Q: What does r2SCAN on r2SCAN+rVV10 geometries give for an unsupported 4-cation-layer (101) slab cleaved from ferroelectric o-Hf0.5Zr0.5O2 (Pca21) (polar axis c, Hf and Zr in alternate planes, with 1 × (OH⁻ added on the positive face and H⁺ added on the negative face) per 37 Å² cell) (remark: not checked against measurements; sensitive to the arrangement of H)?
A: The vacuum level step across the film (positive-polarization side minus negative-polarization side) is -0.16 eV.

Task: estimate the r2SCAN on r2SCAN+rVV10 geometries result for an unsupported 8-cation-layer (101) slab cleaved from ferroelectric o-ZrO2 (Pca21) (polar axis c, with 1 H2O taken up on each face per 37 Å² cell) (remark: not checked against measurements; it may have no barrier to the lower form; sensitive to the arrangement of H; only metastable).
Answer: vacuum level step across the film (positive-polarization side minus negative-polarization side) -1.61 eV